Simulation summary

compound; method; remark; result
amorphous Sn57Mg24In11Ga8 oxide; r2SCAN+rVV10; a learned potential made the glass; "density 6.045 g/cm³; Young's modulus 137 GPa; mean coordination of the cations 5.64; mean bond length 2.063 Å; formation energy -2.02 eV/atom"
amorphous Mo₇₇Fe₂₃ (at.%); r2SCAN meta-GGA; a learned potential made the glass; "density 9.577 g/cm³; mean coordination 12.9; mean bond length 2.817 Å; formation energy 0.329 eV/atom"